Calculated properties

HfTaAl4 (F-43m), neutral Hf vacancy, 48-atom cell
functional: r²SCAN
near-Fermi-level density of states (DOS, window half-width ≈ 0.4 eV): 0.380 states/eV per atom

Fe2Rh8Zn2SnPb3 (I4/mmm)
functional: PBEsol
crystallographic density Dx: 12.28 g/cm³
mean NN distance: 2.703 Å
cell length a: 5.942 Å
c-axis lattice parameter: 13.83 Å
avg. distance from Pb to its 12 NNs: 2.810 Å
avg. distance from Sn to its 12 NNs: 2.786 Å

Na5HCl4 (I4/mmm)
functional: r²SCAN
conduction-band effective mass: 0.42 m₀

ScInO (R-3m), (11-20) surface, 10.3 Å film
functional: HSE06
remark: doubtful: it includes the strain energy of another functional's geometry
surface energy: 0.89 J/m^2

PbSn5Se5S (Cm)
functional: PET-MAD-S 1.6 (machine-learned potential)
bulk elastic modulus: 30 GPa

In2GaAs3 (P2_1), neutral arsenic self-interstitial, 24-atom cell, from the pure elements
functional: PET-OMat-S+D3(BJ) (machine-learned potential)
formation energy E_f: 2.07 eV

Ta2Nb2Mn (I4/mmm)
functional: HISS
calculated VBM–CBM gap: 0.00 eV

K3TiTa2O9 (P-3m1), neutral oxygen self-interstitial, 30-atom cell, from the pure elements
functional: SevenNet-l3i5 (machine-learned potential)
formation energy E_f: 1.17 eV